ωB97M-V//ωB97X-D3(BJ) predicts that the gas-phase reaction CoCp(CO) + Si(OOH)(OSiH3)3 → CoH(OOSi(OSiH3)3)Cp(CO) (second reactant: a molecular model of a hydroperoxide; surface modeled: silica) (remark: not checked against measurements) has an enthalpy change from reactants to products at 298 K of -14.8 kJ mol⁻¹, a ΔG$_r$ at 1 bar and 100 °C of 73.5 kJ mol⁻¹, a ΔG$_r$ at 1 bar and 200 °C of 97.6 kJ mol⁻¹, a ΔG$_r$ at 1 bar and 300 °C of 121.7 kJ mol⁻¹ and a ΔG$_r$ at 1 bar and 400 °C of 145.6 kJ mol⁻¹.
r2SCAN-D4//ωB97X-D3(BJ) gives the gas-phase oxidative addition CuCp + CH3OH → CuH(CH3O)Cp (remark: the same calculation in ωB97M-V missed its lab check on transition metals' reaction enthalpies; a species has a lower, rearranged form) an enthalpy change from reactants to products at 298 K of -19.5 kJ mol⁻¹.
r2SCAN-D4//ωB97X-D3(BJ) predicts that the gas-phase ligand-exchange reaction SiH$_3$I + AlH$_3$ → SiH$_4$ + AlH$_2$I (remark: not checked against measurements) has an enthalpy change from reactants to products at 298 K of -78.4 kJ mol⁻¹.
ωB97M-V//ωB97X-D3(BJ) gives the gas-phase ligand exchange Ta((CH3)3CN)(N(CH3)2)3 + SiH2I2 → Ta((CH3)3CN)(N(CH3)2)2I + SiH2IN(CH3)2 (remark: not checked against measurements) an enthalpy change from reactants to products at 298 K of -83.9 kJ mol⁻¹, a ΔG$_r$ at 1 bar and 100 °C of -86.8 kJ mol⁻¹, a ΔG$_r$ at 1 bar and 200 °C of -87.2 kJ mol⁻¹, a ΔG$_r$ at 1 bar and 300 °C of -87.5 kJ mol⁻¹ and a ΔG$_r$ at 1 bar and 400 °C of -87.8 kJ mol⁻¹.
ωB97M-V//ωB97X-D3(BJ) gives the gas-phase ligand exchange TaH3Cp2 + SiH3N(CH3)2 → TaH2(N(CH3)2)Cp2 + SiH4 (remark: not checked against measurements) an enthalpy change from reactants to products at 298 K of 64.3 kJ mol⁻¹, a ΔG$_r$ at 1 bar and 100 °C of 76.2 kJ mol⁻¹, a ΔG$_r$ at 1 bar and 200 °C of 79.4 kJ mol⁻¹, a ΔG$_r$ at 1 bar and 300 °C of 82.7 kJ mol⁻¹ and a ΔG$_r$ at 1 bar and 400 °C of 85.9 kJ mol⁻¹.
PW6B95-D3(BJ)//ωB97X-D3(BJ) (ωB97X-V for some structures) gives the gas-phase oxidative addition Ru(cymene) + CH3OH → RuH(cymene)(CH3O) (cymene: p-cymene) (remark: the same calculation in ωB97M-V missed its lab check on transition metals' reaction enthalpies) an enthalpy change from reactants to products at 298 K of -156.9 kJ mol⁻¹.
r2SCAN-D4//ωB97X-D3(BJ) predicts that the gas-phase ligand exchange YCl3 + SiH2I2 → YCl2I + SiH2ClI (remark: not checked against measurements) has an enthalpy change from reactants to products at 298 K of -4.8 kJ mol⁻¹.
PBE0-D3(BJ)//ωB97X-D3(BJ) gives the gas-phase ligand exchange MoHCl4 + SiH4 → MoH2Cl3 + SiH3Cl (remark: not checked against measurements) an enthalpy change from reactants to products at 298 K of -35.4 kJ mol⁻¹.
CCSD(T)//ωB97X-D3(BJ) gives the gas-phase proton-transfer reaction ZrH$_3$Cl + H$_2$ → ZrH$_4$ + HCl (remark: the same calculation in ωB97M-V missed its lab check on transition metals' reaction enthalpies) an enthalpy change from reactants to products at 298 K of 217.0 kJ mol⁻¹.
ωB97M-V//ωB97X-D3(BJ) gives the gas-phase proton-transfer reaction TiBr$_3$F + HF → TiBr$_2$F$_2$ + HBr (remark: this method missed its lab check on transition metals' reaction enthalpies) an enthalpy change from reactants to products at 298 K of -30.7 kJ mol⁻¹, a ΔG$_r$ at 1 bar and 100 °C of -34.4 kJ mol⁻¹, a ΔG$_r$ at 1 bar and 200 °C of -35.7 kJ mol⁻¹, a ΔG$_r$ at 1 bar and 300 °C of -37.0 kJ mol⁻¹ and a ΔG$_r$ at 1 bar and 400 °C of -38.4 kJ mol⁻¹.
PW6B95-D3(BJ)//ωB97X-D3(BJ) gives gas-phase abstraction from Ta(CH$_3$)$_3$Cl$_2$ by atomic oxygen to form Ta(CH$_2$)(CH$_3$)$_2$Cl$_2$ and OH (remark: the same calculation in ωB97M-V missed its lab check on transition metals' reaction enthalpies) an enthalpy change from reactants to products at 298 K of -24.7 kJ mol⁻¹.
ωB97M-V//ωB97X-D3(BJ) predicts that the gas-phase protolysis TaH2Cl3 + H2 → TaH3Cl2 + HCl (remark: this method missed its lab check on transition metals' reaction enthalpies) has an enthalpy change from reactants to products at 298 K of 132.2 kJ mol⁻¹, a ΔG$_r$ at 1 bar and 100 °C of 120.1 kJ mol⁻¹, a ΔG$_r$ at 1 bar and 200 °C of 116.8 kJ mol⁻¹, a ΔG$_r$ at 1 bar and 300 °C of 113.7 kJ mol⁻¹ and a ΔG$_r$ at 1 bar and 400 °C of 110.7 kJ mol⁻¹.